{"formula": "ordered K₀.₇₅Li₀.₂₅Si", "sg": "Pnma", "xc": "r2SCAN meta-GGA", "√⟨u_a²⟩ of Si at 298 K [Å]": 0.137, "rms displacement of Si along the b axis at 298 K [Å]": 0.157, "r.m.s. amplitude of thermal vibration of Si along the c-axis at T = 298 K [Å]": 0.145}
{"formula": "Hf4TiC5", "sg": "I4/m", "xc": "r2SCAN meta-GGA", "r.m.s. amplitude of thermal vibration of Hf along the c-axis at T = 298 K [Å]": 0.046, "rms thermal displacement of Hf atoms normal to the c axis at 298 K [Å]": 0.046, "r.m.s. amplitude of thermal vibration of Ti along the c-axis at T = 298 K [Å]": 0.060, "rms thermal displacement of Ti atoms normal to the c axis at 298 K [Å]": 0.056, "r.m.s. amplitude of thermal vibration of C along the c-axis at T = 298 K [Å]": 0.059, "rms thermal displacement of C atoms normal to the c axis at 298 K [Å]": 0.058}
{"formula": "BaSrMnSe₃", "sg": "Pnma", "xc": "r2SCAN+rVV10", "√⟨u_a²⟩ of Mn at 298 K [Å]": 0.110, "rms displacement of Mn along the b axis at 298 K [Å]": 0.100, "r.m.s. amplitude of thermal vibration of Mn along the c-axis at T = 298 K [Å]": 0.108, "√⟨u_a²⟩ of Se at 298 K [Å]": 0.110, "rms displacement of Se along the b axis at 298 K [Å]": 0.100, "r.m.s. amplitude of thermal vibration of Se along the c-axis at T = 298 K [Å]": 0.104}
{"formula": "La4NS3Cl3", "sg": "P63mc", "xc": "r2SCAN meta-GGA", "r.m.s. amplitude of thermal vibration of Cl along the c-axis at T = 298 K [Å]": 0.137, "rms thermal displacement of Cl atoms normal to the c axis at 298 K [Å]": 0.132}
{"formula": "CuGa₃P₂Se₂", "sg": "P4̄m2", "xc": "r2SCAN meta-GGA", "r.m.s. amplitude of thermal vibration of Se along the c-axis at T = 298 K [Å]": 0.087, "rms thermal displacement of Se atoms normal to the c axis at 298 K [Å]": 0.092}
{"formula": "BaZnV₂O₇ (barium zinc divanadate)", "sg": "P2₁/c", "xc": "r2SCAN meta-GGA", "√⟨u_a²⟩ of V at 298 K [Å]": 0.092, "rms displacement of V along the b axis at 298 K [Å]": 0.096, "r.m.s. amplitude of thermal vibration of V along the c-axis at T = 298 K [Å]": 0.101, "√⟨u_a²⟩ of O at 298 K [Å]": 0.128, "rms displacement of O along the b axis at 298 K [Å]": 0.120, "r.m.s. amplitude of thermal vibration of O along the c-axis at T = 298 K [Å]": 0.130}
{"formula": "BaYAgTe2Se", "sg": "Cmcm", "xc": "r2SCAN+rVV10", "√⟨u_a²⟩ of Y at 298 K [Å]": 0.092, "rms displacement of Y along the b axis at 298 K [Å]": 0.101, "r.m.s. amplitude of thermal vibration of Y along the c-axis at T = 298 K [Å]": 0.099, "√⟨u_a²⟩ of Te at 298 K [Å]": 0.100, "rms displacement of Te along the b axis at 298 K [Å]": 0.098, "r.m.s. amplitude of thermal vibration of Te along the c-axis at T = 298 K [Å]": 0.100}
{"formula": "Ba(SCN)2", "sg": "C2/c", "xc": "r2SCAN meta-GGA", "√⟨u_a²⟩ of N at 298 K [Å]": 0.196, "rms displacement of N along the b axis at 298 K [Å]": 0.152, "r.m.s. amplitude of thermal vibration of N along the c-axis at T = 298 K [Å]": 0.155, "√⟨u_a²⟩ of S at 298 K [Å]": 0.162, "rms displacement of S along the b axis at 298 K [Å]": 0.179, "r.m.s. amplitude of thermal vibration of S along the c-axis at T = 298 K [Å]": 0.311}
{"formula": "ScIn₂CrO₆", "sg": "R3", "xc": "r2SCAN+U", "r.m.s. amplitude of thermal vibration of O along the c-axis at T = 298 K [Å]": 0.076, "rms thermal displacement of O atoms normal to the c axis at 298 K [Å]": 0.069}
{"formula": "Hg₃AsSe₄I", "sg": "P6₃mc", "xc": "r2SCAN+rVV10", "r.m.s. amplitude of thermal vibration of I along the c-axis at T = 298 K [Å]": 0.134, "rms thermal displacement of I atoms normal to the c axis at 298 K [Å]": 0.148}
{"formula": "Cs₃(B₁₂H₁₂)I", "sg": "R3̄m", "xc": "r2SCAN meta-GGA", "r.m.s. amplitude of thermal vibration of I along the c-axis at T = 298 K [Å]": 0.166, "rms thermal displacement of I atoms normal to the c axis at 298 K [Å]": 0.150}
{"formula": "BaB₄S₇", "sg": "Pmn2₁", "xc": "r2SCAN meta-GGA", "√⟨u_a²⟩ of S at 298 K [Å]": 0.075, "rms displacement of S along the b axis at 298 K [Å]": 0.079, "r.m.s. amplitude of thermal vibration of S along the c-axis at T = 298 K [Å]": 0.076}
{"formula": "BiAuO₃", "sg": "Pnma", "xc": "r2SCAN+rVV10", "√⟨u_a²⟩ of Bi at 298 K [Å]": 0.094, "rms displacement of Bi along the b axis at 298 K [Å]": 0.079, "r.m.s. amplitude of thermal vibration of Bi along the c-axis at T = 298 K [Å]": 0.082, "√⟨u_a²⟩ of Au at 298 K [Å]": 0.090, "rms displacement of Au along the b axis at 298 K [Å]": 0.068, "r.m.s. amplitude of thermal vibration of Au along the c-axis at T = 298 K [Å]": 0.075}
{"formula": "Sr3Cr2TiO9", "sg": "C2", "xc": "r2SCAN+U", "√⟨u_a²⟩ of Ti at 298 K [Å]": 0.061, "rms displacement of Ti along the b axis at 298 K [Å]": 0.057, "r.m.s. amplitude of thermal vibration of Ti along the c-axis at T = 298 K [Å]": 0.059, "√⟨u_a²⟩ of O at 298 K [Å]": 0.082, "rms displacement of O along the b axis at 298 K [Å]": 0.081, "r.m.s. amplitude of thermal vibration of O along the c-axis at T = 298 K [Å]": 0.081}
{"formula": "Sr₂MnWO₆", "sg": "P2₁/c", "xc": "r2SCAN+U", "√⟨u_a²⟩ of Sr at 298 K [Å]": 0.088, "rms displacement of Sr along the b axis at 298 K [Å]": 0.093, "r.m.s. amplitude of thermal vibration of Sr along the c-axis at T = 298 K [Å]": 0.089, "√⟨u_a²⟩ of Mn at 298 K [Å]": 0.074, "rms displacement of Mn along the b axis at 298 K [Å]": 0.074, "r.m.s. amplitude of thermal vibration of Mn along the c-axis at T = 298 K [Å]": 0.076}
{"formula": "Ca₃Ta₂O₈", "sg": "Cmce", "xc": "r2SCAN meta-GGA", "√⟨u_a²⟩ of Ca at 298 K [Å]": 0.077, "rms displacement of Ca along the b axis at 298 K [Å]": 0.094, "r.m.s. amplitude of thermal vibration of Ca along the c-axis at T = 298 K [Å]": 0.086, "√⟨u_a²⟩ of Ta at 298 K [Å]": 0.079, "rms displacement of Ta along the b axis at 298 K [Å]": 0.069, "r.m.s. amplitude of thermal vibration of Ta along the c-axis at T = 298 K [Å]": 0.072}